DFT results

ZnGa2STe2Se (P1), +0.8% biaxial strain in the (100) plane / r2SCAN / wavenumber of the lowest-lying optical phonon at the Brillouin zone centre (negative if imaginary): 67.11 1/cm / mean electronic dielectric constant ε∞: 7.551 / n∞ (orientational average): 2.748
AlGaB2P4 (Amm2), cell parameters taken from GaAlB2As4 / r2SCAN / wavenumber of the lowest-lying optical phonon at the Brillouin zone centre (negative if imaginary): 119.3 1/cm
Al3InSbAs3 (Pm), cell parameters taken from InGa3SbAs3 / PBEsol / wavenumber of the lowest-lying optical phonon at the Brillouin zone centre (negative if imaginary): 44.39 1/cm
Th2NAsO (P3m1), +1% (0001) biaxial strain / r2SCAN+D3(BJ)-ATM / wavenumber of the lowest-lying optical phonon at the Brillouin zone centre (negative if imaginary): 90.90 1/cm / mean electronic dielectric constant ε∞: 8.557 / n∞ (orientational average): 2.925
RhNaS2 (P-3m1) / SevenNet-0 (machine-learned potential) / wavenumber of the lowest-lying optical phonon at the Brillouin zone centre (negative if imaginary): 102.5 1/cm
B-type yttrium oxide, +1.12% [100]/[010] shear strain / PBEsol / wavenumber of the lowest-lying optical phonon at the Brillouin zone centre (negative if imaginary): 90.26 1/cm / mean electronic dielectric constant ε∞: 4.411 / n∞ (orientational average): 2.100; vs lab value: unstrained Y2O3 (B, C2/m): refractive index = 1.97 (at 589 nm); unstrained Y2O3 (Ia-3): electronic permittivity = 3.7 (square of refractive index)
Au2Al (Cmc21) / r2SCAN / wavenumber of the lowest-lying optical phonon at the Brillouin zone centre (negative if imaginary): 33.33 1/cm
CuCl3 (C2/m) / r2SCAN+D3(BJ) (remark: not the ground state) / wavenumber of the lowest-lying optical phonon at the Brillouin zone centre (negative if imaginary): 103.7 1/cm
InAl3Mg2O8 (Cm), cell parameters taken from Mg2Al3GaO8 / PBEsol / wavenumber of the lowest-lying optical phonon at the Brillouin zone centre (negative if imaginary): 58.23 1/cm / mean electronic dielectric constant ε∞: 3.611 / n∞ (orientational average): 1.900
Ni2Gd2Si5Ge (Amm2) / r2SCAN / wavenumber of the lowest-lying optical phonon at the Brillouin zone centre (negative if imaginary): 81.01 1/cm
AlGa2P2As (I-4m2), at 1 GPa / r2SCAN / wavenumber of the lowest-lying optical phonon at the Brillouin zone centre (negative if imaginary): 92.57 1/cm / direction-averaged lattice contribution to the thermal conductivity at room temperature: 34.15 W/m-K / 300 K lattice thermal conductivity (LTC) transverse to the c axis: 38.15 W/m-K / direction-averaged lattice contribution to the thermal conductivity at room temperature with every element isotopically pure: 34.77 W/m-K
AsVO4 (I41/amd) / SevenNet-l3i5 (machine-learned potential) / wavenumber of the lowest-lying optical phonon at the Brillouin zone centre (negative if imaginary): -269.3 1/cm
Na3Nb2BiO9 (P-3m1) / MACE-MPA-0 (machine-learned potential) / wavenumber of the lowest-lying optical phonon at the Brillouin zone centre (negative if imaginary): -105.1 1/cm
V5Si (Cmmm), at 4.5 GPa / PET-OMAD-S (machine-learned potential) / wavenumber of the lowest-lying optical phonon at the Brillouin zone centre (negative if imaginary): 165.3 1/cm
indium(I) selenide (In2Se) (P-3m1) / PBEsol / wavenumber of the lowest-lying optical phonon at the Brillouin zone centre (negative if imaginary): 84.61 1/cm
PtIn2 (Fm-3m), +1.2% biaxial strain in the (111) plane / r2SCAN / wavenumber of the lowest-lying optical phonon at the Brillouin zone centre (negative if imaginary): 130.5 1/cm
Ti4CN2 (I4/mmm) / PBEsol / wavenumber of the lowest-lying optical phonon at the Brillouin zone centre (negative if imaginary): 238.7 1/cm / phonon-limited basal-plane resistivity at room temperature: 31.74 μΩ-cm / c-axis electron-phonon resistivity at room temperature: 36.82 μΩ-cm / λep: 0.553 / electronic mean free path at room temperature: 3.322 nm
AlGa3N4 (R3m), -1.6% strain applied along the [11-20] axis / HSE06 / wavenumber of the lowest-lying optical phonon at the Brillouin zone centre (negative if imaginary): 106.2 1/cm
B2 RuTi (Pm-3m), -4.5% strain along [111], no Poisson relaxation / r2SCAN / wavenumber of the lowest-lying optical phonon at the Brillouin zone centre (negative if imaginary): 242.5 1/cm
AgCaSb (P6_3mc) / PBEsol / wavenumber of the lowest-lying optical phonon at the Brillouin zone centre (negative if imaginary): 72.26 1/cm
TlAl2Ir3Mn3Ta3 (Imm2), -0.75% (001) biaxial strain / PET-OMat-S (machine-learned potential) / wavenumber of the lowest-lying optical phonon at the Brillouin zone centre (negative if imaginary): 91.98 1/cm
WNb3 (Fm-3m) / SOGGA / wavenumber of the lowest-lying optical phonon at the Brillouin zone centre (negative if imaginary): 170.1 1/cm
chromium dioxide (CrO2) (Fm-3m), cell parameters taken from WO2 / r2SCAN / wavenumber of the lowest-lying optical phonon at the Brillouin zone centre (negative if imaginary): 235.1 1/cm
Sr2Sb2O5 (C2/m) / MACE-MPA-0 (machine-learned potential) / wavenumber of the lowest-lying optical phonon at the Brillouin zone centre (negative if imaginary): 67.77 1/cm
barium hexafluorotitanate (BaTiF6) (Fm-3m) / HSE06 / wavenumber of the lowest-lying optical phonon at the Brillouin zone centre (negative if imaginary): 14.66 1/cm
Al2CuPt (I-4m2) / EAM (force field) / wavenumber of the lowest-lying optical phonon at the Brillouin zone centre (negative if imaginary): 133.5 1/cm
RuOF (P3m1) / rVV10 / wavenumber of the lowest-lying optical phonon at the Brillouin zone centre (negative if imaginary): 316.2 1/cm
TaNbGe (Fmmm), +2% uniaxial strain along [001], other dimensions held / r2SCAN / wavenumber of the lowest-lying optical phonon at the Brillouin zone centre (negative if imaginary): 72.76 1/cm
IrHf (Pmma) / PBEsol / wavenumber of the lowest-lying optical phonon at the Brillouin zone centre (negative if imaginary): 45.75 1/cm
Ga4Pt2MgSr (Amm2) / PBEsol / wavenumber of the lowest-lying optical phonon at the Brillouin zone centre (negative if imaginary): 59.92 1/cm / λep: 0.438 / electronic mean free path at room temperature: 7.525 nm
δ-AuSn (P63/mmc), +1% uniaxial strain along [11-20] / SOGGA (remark: doubtful: the k-mesh, or the interpolation on it, may be too coarse) / wavenumber of the lowest-lying optical phonon at the Brillouin zone centre (negative if imaginary): 55.70 1/cm
AlSiTe (R-3m) / rev-vdW-DF2 / wavenumber of the lowest-lying optical phonon at the Brillouin zone centre (negative if imaginary): 43.74 1/cm / direction-averaged lattice contribution to the thermal conductivity at room temperature: 17.61 W/m-K / 300 K lattice thermal conductivity (LTC) transverse to the c axis: 25.27 W/m-K / direction-averaged lattice contribution to the thermal conductivity at room temperature with every element isotopically pure: 19.49 W/m-K